DFT results

Q: What does r2SCAN give for an O atom (bonded to 2 Ga and 2 Zn; 3.18 Å from the defect) at an O vacancy holding one H (charge -1; as H on metal; the missing O was bonded to 2 Ga and 2 Zn; nearest metals Ga at 1.8 Å, Zn at 2.1 Å, Zn at 2.1 Å, Ga at 2.4 Å and Ga at 3.3 Å) in amorphous gallium-zinc oxide (2:1 Ga:Zn) (remark: not checked against measurements; a learned potential made the glass; metals trap two of the electrons; includes a lasting rearrangement of the glass; without the cell's charged background, about 0.2 eV higher per unit of positive charge; with the core hole its sign may differ)?
A: The initial-state O 1s binding-energy shift (relative to its element's mean in the defect-free film) is 0.30 eV and the initial-state O 1s binding-energy shift (relative to the same atom without the defect) is 0.14 eV.

Q: What does r2SCAN give for an O atom (bonded to 2 Ga and 1 Zn; 3.97 Å from the defect) at an O vacancy (charge 0; the missing O was bonded to 1 Ga and 2 Zn; nearest metals Ga at 1.5 Å, Zn at 1.5 Å, Zn at 2.1 Å, Ga at 3.2 Å and Zn at 3.4 Å) in amorphous Ga-Zn oxide (Ga:Zn = 1:2) (remark: not checked against measurements; a learned potential made the glass; with the core hole its sign may differ)?
A: The initial-state O 1s binding-energy shift (relative to its element's mean in the defect-free film) is -0.22 eV and the initial-state O 1s binding-energy shift (relative to the same atom without the defect) is -0.11 eV.

Task: estimate the r2SCAN result for an O atom (bonded to 1 Ga and 3 Zn; to 1 Ga and 2 Zn without the defect; 2.41 Å from the defect) at an O vacancy with one H 3.4 Å away (charge -1; as H on metal; the missing O was bonded to 1 Ga and 2 Zn; the metals nearest to the vacant site are Zn at 1.6 Å, Zn at 1.7 Å, Zn at 2.1 Å, Zn at 2.2 Å and Zn at 3.3 Å) in amorphous oxide with a metal composition of In:Ga:Zn = 1:1:4 (remark: not checked against measurements; a learned potential made the glass; it may ionize in a larger cell; metals trap two of the electrons, and in HSE06 such forms are almost never as stable as charge +1; includes a lasting rearrangement of the glass; without the cell's charged background, about 0.2 eV higher per unit of positive charge; with the core hole its sign may differ).
Answer: initial-state O 1s binding-energy shift (relative to its element's mean in the defect-free film) 0.12 eV and initial-state O 1s binding-energy shift (relative to the same atom without the defect) 0.08 eV

Task: estimate the r2SCAN result for an O atom (bonded to 1 Ga and 2 Zn; 3.69 Å from the defect) at interstitial H (charge +1; as a hydroxyl; nearest metals Ga at 2.5 Å, Zn at 2.6 Å, In at 3.0 Å, Zn at 3.0 Å and Zn at 3.1 Å) in amorphous In-Ga-Zn oxide (In:Ga:Zn = 1:3:6) (remark: not checked against measurements; a learned potential made the glass; without the cell's charged background, about 0.2 eV higher per unit of positive charge; with the core hole its sign may differ).
Answer: initial-state O 1s binding-energy shift (relative to its element's mean in the defect-free film) -0.17 eV and initial-state O 1s binding-energy shift (relative to the same atom without the defect) 0.27 eV

Q: What does r2SCAN give for an O atom (bonded to 4 In; 3.25 Å from the defect) at interstitial H (charge -1; as H on metal; nearest metals Zn at 1.7 Å, In at 1.8 Å, In at 2.8 Å, In at 2.8 Å and Ga at 3.4 Å) in amorphous In-Ga-Zn oxide (In:Ga:Zn = 3:1:2) (remark: not checked against measurements; a learned potential made the glass; usually not the lowest form at this charge; without the cell's charged background, about 0.2 eV higher per unit of positive charge; with the core hole its sign may differ)?
A: The initial-state O 1s binding-energy shift (relative to its element's mean in the defect-free film) is 0.28 eV and the initial-state O 1s binding-energy shift (relative to the same atom without the defect) is 0.15 eV.

Q: What does r2SCAN give for an O atom (bonded to 2 In and 1 Ga; 3.61 Å from the defect) at an O vacancy holding one H (charge +1; as H on metal; the missing O was bonded to 3 In; nearest metals In at 1.9 Å, In at 2.1 Å, In at 2.3 Å, In at 3.1 Å and Ga at 3.3 Å) in amorphous oxide with a metal composition of In:Ga:Zn = 2:1:1 (remark: not checked against measurements; a learned potential made the glass; without the cell's charged background, about 0.2 eV higher per unit of positive charge; with the core hole its sign may differ)?
A: The initial-state O 1s binding-energy shift (relative to its element's mean in the defect-free film) is -0.01 eV and the initial-state O 1s binding-energy shift (relative to the same atom without the defect) is 0.09 eV.

Q: What does r2SCAN give for an O atom (bonded to 1 In and 3 Zn; 3.22 Å from the defect) at an O vacancy holding two H (charge +2; as one H on metal and a hydroxyl; the missing O was bonded to 2 In and 1 Zn; nearest metals Zn at 1.9 Å, In at 2.0 Å, In at 2.0 Å, In at 3.2 Å and Zn at 3.9 Å) in amorphous indium-zinc oxide (1:2 In:Zn) (remark: not checked against measurements; a learned potential made the glass; without the cell's charged background, about 0.2 eV higher per unit of positive charge; with the core hole its sign may differ)?
A: The initial-state O 1s binding-energy shift (relative to its element's mean in the defect-free film) is 0.37 eV and the initial-state O 1s binding-energy shift (relative to the same atom without the defect) is 0.21 eV.

Task: estimate the r2SCAN result for an O atom (bonded to 4 In; to 3 In without the defect; 3.06 Å from the defect) at an O vacancy (charge +2; the missing O was bonded to 4 In; nearest metals In at 1.8 Å, In at 2.4 Å, In at 2.9 Å, In at 3.0 Å and Zn at 3.2 Å) in amorphous indium-zinc oxide (5:1 In:Zn) (remark: not checked against measurements; a learned potential made the glass; without the cell's charged background, about 0.2 eV higher per unit of positive charge; with the core hole its sign may differ).
Answer: initial-state O 1s binding-energy shift (relative to its element's mean in the defect-free film) 0.06 eV and initial-state O 1s binding-energy shift (relative to the same atom without the defect) 0.41 eV

Q: What does r2SCAN give for an O atom (bonded to 2 In and 2 Zn; 3.02 Å from the defect) at an O vacancy with one H 4.6 Å away (charge -1; as H on metal; the missing O was bonded to 3 In and 1 Zn; the metals nearest to the vacant site are In at 1.7 Å, In at 2.3 Å, In at 2.5 Å, In at 2.5 Å and Zn at 3.5 Å) in amorphous indium-zinc oxide (1:1 In:Zn) (remark: not checked against measurements; a learned potential made the glass; it may ionize in a larger cell; metals trap two of the electrons, and in HSE06 such forms are almost never as stable as charge +1; without the cell's charged background, about 0.2 eV higher per unit of positive charge; with the core hole its sign may differ)?
A: The initial-state O 1s binding-energy shift (relative to its element's mean in the defect-free film) is 0.41 eV and the initial-state O 1s binding-energy shift (relative to the same atom without the defect) is 0.35 eV.

Task: estimate the r2SCAN result for an O atom (bonded to 3 Ga; 3.96 Å from the defect) at interstitial H (charge +1; as a hydroxyl; nearest metals Zn at 2.5 Å, Ga at 2.6 Å, In at 2.6 Å, Ga at 2.8 Å and Ga at 2.8 Å) in amorphous oxide with a metal composition of In:Ga:Zn = 1:4:1 (remark: not checked against measurements; a learned potential made the glass; includes a lasting rearrangement of the glass; without the cell's charged background, about 0.2 eV higher per unit of positive charge; with the core hole its sign may differ).
Answer: initial-state O 1s binding-energy shift (relative to its element's mean in the defect-free film) -0.03 eV and initial-state O 1s binding-energy shift (relative to the same atom without the defect) -0.04 eV

Q: What does r2SCAN give for an O atom (bonded to 2 In and 1 Zn; to 3 In and 1 Zn without the defect; 1.78 Å from the defect) at interstitial H (charge +1; as a hydroxyl; nearest metals Zn at 2.5 Å, In at 2.7 Å, Zn at 2.7 Å, In at 2.8 Å and In at 3.5 Å) in amorphous oxide with a metal composition of In:Ga:Zn = 2:1:2 (remark: not checked against measurements; a learned potential made the glass; includes a lasting rearrangement of the glass; without the cell's charged background, about 0.2 eV higher per unit of positive charge; with the core hole its sign may differ)?
A: The initial-state O 1s binding-energy shift (relative to its element's mean in the defect-free film) is 0.09 eV and the initial-state O 1s binding-energy shift (relative to the same atom without the defect) is -0.32 eV.

Task: estimate the r2SCAN result for an O atom (bonded to 1 In and 2 Zn; 3.25 Å from the defect) at interstitial H (charge -1; as H on metal; nearest metals Ga at 1.6 Å, In at 2.3 Å, Zn at 2.7 Å, In at 2.8 Å and In at 3.3 Å) in amorphous oxide with a metal composition of In:Ga:Zn = 3:2:1 (remark: not checked against measurements; a learned potential made the glass; usually not the lowest form at this charge; without the cell's charged background, about 0.2 eV higher per unit of positive charge; with the core hole its sign may differ).
Answer: initial-state O 1s binding-energy shift (relative to its element's mean in the defect-free film) -0.25 eV and initial-state O 1s binding-energy shift (relative to the same atom without the defect) 0.03 eV